Simulation summary

SOGGA predicts that a neutral gold vacancy (VAu) (next to 11 Au, 1 Ba and 1 Zn) in BaAu11Zn in P-1 (relative to the pure elements, supercell of 26 atoms) (remark: doubtful: it includes the strain energy of another functional's geometry) has a defect formation energy of 0.7 eV.

r2SCAN meta-GGA predicts that neutral antisite yttrium on the indium sublattice (YIn) in YAuIn in P31m (relative to the pure elements, supercell of 27 atoms) has a defect formation energy of 0.6 eV.

DFT (PBEsol) predicts that a neutral La vacancy in La2Ir3PdSi4 in P-4m2 (30-atom cell, from the pure elements) has a defect formation energy of 4.7 eV.

MACE-MPA-0 (machine-learned potential) predicts that a neutral nickel vacancy (VNi) (site 2 of 2) in HfTaNi6 in P-6m2 (relative to the pure elements, supercell of 24 atoms) has a defect formation energy of 1.7 eV.

r2SCAN meta-GGA gives a neutral niobium vacancy (VNb) (site 2 of 2) in Ti4Nb3Pd in Pmmm (relative to the pure elements, supercell of 32 atoms) a defect formation energy of 1.6 eV.

PET-OMAD-S (machine-learned potential) predicts that a neutral carbon vacancy (VC) (site 3 of 7) in Zr3Ta4C7 in P1 (relative to the pure elements, supercell of 42 atoms) has a defect formation energy of 1.0 eV.

r2SCAN+rVV10 gives a neutral nickel vacancy (VNi) in Sr2NiGe2 in C2/m (relative to the pure elements, supercell of 30 atoms) a defect formation energy of 1.0 eV.

DFT-LDA gives neutral antisite aluminum on the gallium sublattice (AlGa) (site 1 of 4) in In2Ga4AlAs7 in R3m (relative to the pure elements, supercell of 56 atoms) (remark: doubtful: it includes the strain energy of another functional's geometry) a defect formation energy of -0.3 eV.

r2SCAN+SOC predicts that a neutral native tin interstitial (Sn_i) in Y5SnTe4 in I4/m (relative to the pure elements, supercell of 30 atoms) (remark: doubtful: it includes the strain energy of another functional's geometry) has a defect formation energy of 3.5 eV.

r2SCAN meta-GGA gives a neutral Al-on-Zn antisite in ZnVAlO4 in Imma (28-atom cell, from the pure elements) a defect formation energy of -2.7 eV.

BEEF-vdW predicts that a neutral native antimony interstitial (Sb_i) in ordered InAs0.25Sb0.75 in Pm (relative to the pure elements, supercell of 32 atoms) (remark: doubtful: it includes the strain energy of another functional's geometry) has a defect formation energy of 2.4 eV.

WC gives a neutral Ru vacancy in RuFeTe4 in P2/m (24-atom cell, from the pure elements) (remark: doubtful: it includes the strain energy of another functional's geometry) a defect formation energy of 1.8 eV.

optB88-vdW predicts that a neutral gallium vacancy (VGa) in YRu2Ga2B in P4/mmm (relative to the pure elements, supercell of 24 atoms) (remark: doubtful: it includes the strain energy of another functional's geometry) has a defect formation energy of 2.2 eV.

vdW-DF2 predicts that a neutral mercury vacancy (VHg) (next to 1 S, 1 Se and 2 Te) in ordered HgS0.25Se0.5Te0.25 in P1 (relative to the pure elements, supercell of 32 atoms) (remark: doubtful: it includes the strain energy of another functional's geometry) has a defect formation energy of -0.2 eV.

DFT-LDA gives a neutral indium vacancy (VIn) (site 2 of 2) in ordered In0.5Ga0.5S0.75Se0.25 in R3m (relative to the pure elements, supercell of 32 atoms) (remark: doubtful: it includes the strain energy of another functional's geometry) a defect formation energy of 2.8 eV.

r2SCAN+D4 gives a neutral nitrogen vacancy (VN) (next to 4 Ga) in Ga3BN2P2 in P3m1 (relative to the pure elements, supercell of 32 atoms) a defect formation energy of 2.6 eV.